Calculated properties

r2SCAN+rVV10 run on a-Al2O3 surface, F surface density 7.2 nm⁻², reaction Al(NMe2)* + F* + Ga(NMe2)3(g) → Al(NMe2)2* + GaF(NMe2)2(g) at a top Al atom (originally bonded to 2 O and 2 F), 1.11 nm² cell (remark: not checked against measurements; a state may be metastable; one patch of a glass that a learned potential made; the surface is metastable, as it has a lower form) finished: reaction energy of the ligand's uptake = 0.53 eV
transition-state theory on r2SCAN+rVV10 run on a-HfO2 with a surface OH coverage of 6.7 per nm², reaction [C4H9S]* + Hf(OtBu)4 → OtBu* + [C4H9S]Hf(OtBu)3 (Hf(OtBu)4 = tetrakis(tert-butoxo)hafnium) at a full inhibitor layer of butanethiol (bound by BuSH + OH* → C4H9S* + H2O; 3.3 per nm²), 1.19 nm² cell, gas at 10 Pa (remark: not checked against measurements; crowded by its periodic images; from a constrained structure, not a true saddle; one patch of a glass that a learned potential made; the separated products may be too high; with estimated vibrations) finished: log10 of the net rate per site in s⁻¹, ignoring competing reactions (150 °C) = -17.8, log10 of the net rate per site in s⁻¹, ignoring competing reactions (250 °C) = -15.8, log10 of the net rate per site in s⁻¹, ignoring competing reactions (350 °C) = -14.5
r2SCAN ΔSCF on r2SCAN+rVV10 geometries run on clean (10-10) surface of AlN, Hf atom (bonded to 4 Cl, and to 2 N of the surface) of intact adsorbed HfCl4, coverage 1.08 per nm² (remark: not checked against measurements; less sure for a transition metal in a compound) finished: initial-state part of the Hf 4f7/2 shift (relative to Hf bonded to 4 Cl in gaseous HfCl4) = -0.27 eV
PBEsol run on ZrSi2 (zirconium disilicide) (Cmcm, #63) (remark: not checked against measurements) finished: ballistic conductance per area (across the (111) plane) = 0.335 ×10¹⁵ S/m², ballistic conductance per area (mean over all planes) = 0.305 ×10¹⁵ S/m²
r2SCAN + a Boltzmann size-effect model run on Au2Y (I4/mmm, #139), (110) top surface, current in that plane and perpendicular to [1-11], single crystal with fully diffuse surfaces (remark: not checked against measurements; its bulk resistivity comes from a calculation that missed its lab check) finished: thin-film resistivity at 295 K (5 nm thick) = 28.6 μΩ cm, thin-film resistivity at 295 K (10 nm thick) = 20.1 μΩ cm, thin-film resistivity at 295 K (20 nm thick) = 15.5 μΩ cm
r2SCAN-D4/SMD//B3LYP-D4 run on the aqueous cleavage of the Ge-H bond of GeH(GeH3)2-H (a cluster model of germanium) by OH⁻, 1 further explicit water, etchant at 1 mol/L, direct path with no adduct (remark: this method missed its lab check; with so few waters the separated reactants lie too high, so the etchant seems too reactive) finished: Gibbs energy of the reactant complex relative to the separated reactants (25 °C) = 24.4 kJ/mol, Gibbs energy of the intermediate relative to the separated reactants (with the bond broken and a new group on the center, 25 °C) = 84.9 kJ/mol, Gibbs energy of the second transition state relative to the separated reactants (H transfer, 25 °C) = 82.1 kJ/mol, Gibbs energy of the product complex relative to the separated reactants (25 °C) = 10.7 kJ/mol
r2SCAN run on polar orthorhombic (Pca21) ZrO2 with Al on 6.25% of the cation sites and compensating vacancies on 1.56% of the O sites, clamped to the polar phase's (001) plane at +1% biaxial strain, in its own lowest orientation, one quasi-random Zr30Al2O63 cell (remark: not checked against measurements) finished: energy relative to the polar Pca21 film = -4.4 meV per formula unit
HSE06 on r2SCAN geometries run on a-InGaO (In:Ga = 1:1), O atom (bonded to 1 In and 2 Ga at 1.84 to 2.10 Å), defect-free, quenched sample 4 (remark: such values missed their lab check; a learned potential made the glass) finished: quadrupole coupling C_Q of ¹⁷O = 5.69 MHz